Task: estimate the HSE06 result for tetragonal K4Sr3CdBi4 (space group I-42m) (remark: doubtful: it includes the strain energy of another functional's geometry).
Answer: formation energy referenced to the P4/nmm phases of KSrBi and KCdBi -7.289 meV/atom